DFT results

MS-B86bl predicts that Te₃SeO₈ [#5] (remark: doubtful: the cell and its end members may not have kept one structure) has a mixing enthalpy with respect to P41212 TeO₂ and P41212 SeO₂ of 3.51 meV atom⁻¹.